When tetragonal CoFeN$_{2}$ (No. 115) is calculated with r2SCAN, the D$_{calc}$ is 5.78 g/cc, the E$_{hull}$ (compound itself excluded from the hull) is 134 meV/atom, the atomization energy per atom is 4.73 eV atom⁻¹ and the total DOS at the Fermi energy is 0.51 per eV per atom.
We ran r2SCAN on orthorhombic Hf$_{2}$BN (No. 63) and found that its current spin polarisation (positive for majority spin) is 0.00 %, its minimum plasma frequency over all directions is 3.78 eV, its largest principal plasma frequency is 4.79 eV, its ρλ is 17.5 10⁻¹⁶ Ω m², its resistivity–mean free path product along the most favorable axis is 15.1 10⁻¹⁶ Ω m² and its product of bulk resistivity and mean free path along the least favourable axis is 21.2 10⁻¹⁶ Ω m².
We ran DD-RSH-CAM with spin-orbit coupling on tetragonal LiGa$_{3}$As$_{2}$Se$_{2}$ (No. 115) and found that its theoretical band gap is 2.0 eV.
When rhombohedral Li$_{17}$Mg$_{5}$Pd$_{7}$Ge$_{7}$Te$_{4}$ (No. 160) is calculated with r2SCAN+rVV10, the smallest eigenvalue of the plasma frequency tensor is 0.02 eV, the plasma frequency anisotropy ω$_{p}$,mid/ω$_{p}$,max along the principal axes is 1, the solar absorptivity of a planar surface is 50 %, the light transmittance τ$_{v}$ of a layer of thickness 10 nm under daylight illumination is 78 %, the plasmonic figure of merit −ε′/ε″ at 633 nm is 0.20 and the reflectivity at 633 nm is 26 %.
We ran LDA on Sc2Os3Al (P63/mmc) and found that its ΔE$_{f}$ is -0.4 eV atom⁻¹.
When monoclinic Te$_{2}$S (No. 5) (temperature: 300) is calculated with r2SCAN+rVV10, the lattice thermal conductivity along the c axis at 300 K (BTE, r2SCAN) is 3.39 W/(m·K).
When monoclinic SrCaLuInTe$_{4}$ (No. 10) is calculated with r2SCAN, the D$_{calc}$ is 5.64 g/cc, the E$_{hull}$ (compound itself excluded from the hull) is 31 meV/atom and the atomization energy per atom is 3.97 eV atom⁻¹.
We ran r2SCAN+rVV10 on monoclinic ordered PtSnTe$_{0.5}$S$_{0.5}$ (No. 4) and found that its ΔE$_{f}$ is -0.6 eV atom⁻¹.